Computed values

With PBEsol, quasi-harmonic to first order, we obtain for tetragonal RhLiGe in P4/nmm, No. 129 an average linear thermal expansion coefficient at 300 K (PBEsol) of 13.5 ppm/K, a mode-averaged Grüneisen parameter at 300 K calculated with the PBEsol functional of 1.03, an α_a at 300 K (PBEsol) of 10.3 ppm/K, a CTE along b at 300 K (PBEsol) of 10.3 ppm/K and a PBEsol linear thermal expansion coefficient along the c axis at 300 K of 19.8 ppm/K.

Calculations on orthorhombic Rh3BaO6 in Cmcm, No. 63 with PBEsol, quasi-harmonic to first order yield an average linear thermal expansion coefficient at 300 K (PBEsol) of 6.0 ppm/K, an average linear thermal expansion coefficient from 300 to 1000 K calculated with PBEsol of 7.0 ppm/K and a mode-averaged Grüneisen parameter at 300 K calculated with the PBEsol functional of 0.77.

Calculations on cubic InTh3N in Pm-3m, No. 221 with PBEsol, quasi-harmonic to first order yield an average linear thermal expansion coefficient at 300 K (PBEsol) of 8.4 ppm/K, an average linear thermal expansion coefficient from 300 to 1000 K calculated with PBEsol of 9.2 ppm/K and a mode-averaged Grüneisen parameter at 300 K calculated with the PBEsol functional of 1.56.

Calculations on orthorhombic ScY2C4S in Imm2, No. 44 with PBEsol, quasi-harmonic to first order yield an average linear thermal expansion coefficient at 300 K (PBEsol) of 10.3 ppm/K, an average linear thermal expansion coefficient from 300 to 1000 K calculated with PBEsol of 11.6 ppm/K and a mode-averaged Grüneisen parameter at 300 K calculated with the PBEsol functional of 1.60.

Calculations on rhombohedral Mg2Cu2Se2S in R3m, No. 160 with PBEsol, quasi-harmonic to first order yield an average linear thermal expansion coefficient at 300 K (PBEsol) of 19.4 ppm/K, a mode-averaged Grüneisen parameter at 300 K calculated with the PBEsol functional of 1.97 and a PBEsol temperature derivative of pressure at constant volume at 300 K of 4.42 MPa/K.

Calculations on C40 VSi2 in P6422 with PBEsol, quasi-harmonic to first order yield an average linear thermal expansion coefficient at 300 K (PBEsol) of 7.9 ppm/K, an average linear thermal expansion coefficient from 300 to 1000 K calculated with PBEsol of 9.1 ppm/K, a mode-averaged Grüneisen parameter at 300 K calculated with the PBEsol functional of 1.54 and a PBEsol temperature derivative of pressure at constant volume at 300 K of 4.33 MPa/K. In the lab, VSi2 (P6422) shows a linear thermal expansion coefficient of 11.2 10⁻⁶/K (298 K).

Calculations on AgScTi2Te6 in P-31m with PBEsol, quasi-harmonic to first order yield an average linear thermal expansion coefficient at 300 K (PBEsol) of 16.8 ppm/K, a mode-averaged Grüneisen parameter at 300 K calculated with the PBEsol functional of 1.43, an α_a at 300 K (PBEsol) of 15.5 ppm/K, a CTE along b at 300 K (PBEsol) of 15.5 ppm/K and a PBEsol linear thermal expansion coefficient along the c axis at 300 K of 19.6 ppm/K.

Calculations on orthorhombic WCsSbO6 in Ima2, No. 46 with PBEsol, quasi-harmonic to first order yield an average linear thermal expansion coefficient at 300 K (PBEsol) of 4.7 ppm/K, an average linear thermal expansion coefficient from 300 to 1000 K calculated with PBEsol of 5.8 ppm/K and a mode-averaged Grüneisen parameter at 300 K calculated with the PBEsol functional of 0.76.

With PBEsol, quasi-harmonic to first order, we obtain for tetragonal BeNaAs in P4/nmm, No. 129 an average linear thermal expansion coefficient at 300 K (PBEsol) of 20.7 ppm/K, a mode-averaged Grüneisen parameter at 300 K calculated with the PBEsol functional of 1.26 and a PBEsol temperature derivative of pressure at constant volume at 300 K of 2.68 MPa/K.

Calculations on tetragonal TlNaSe2 in I4/mcm, No. 140 with PBEsol, quasi-harmonic to first order yield an average linear thermal expansion coefficient at 300 K (PBEsol) of 34.7 ppm/K, a mode-averaged Grüneisen parameter at 300 K calculated with the PBEsol functional of 1.69 and a PBEsol temperature derivative of pressure at constant volume at 300 K of 2.69 MPa/K.

Calculations on monoclinic SnBaS2 in P21/c, No. 14 with PBEsol, quasi-harmonic to first order yield an average linear thermal expansion coefficient at 300 K (PBEsol) of 15.8 ppm/K, an average linear thermal expansion coefficient from 300 to 1000 K calculated with PBEsol of 16.4 ppm/K, a mode-averaged Grüneisen parameter at 300 K calculated with the PBEsol functional of 0.71 and a PBEsol temperature derivative of pressure at constant volume at 300 K of 0.96 MPa/K.

With PBEsol, quasi-harmonic to first order, we obtain for cubic HgMgCs2F6 in Fm-3m, No. 225 an average linear thermal expansion coefficient at 300 K (PBEsol) of 20.6 ppm/K, a mode-averaged Grüneisen parameter at 300 K calculated with the PBEsol functional of 1.64 and a PBEsol temperature derivative of pressure at constant volume at 300 K of 3.76 MPa/K.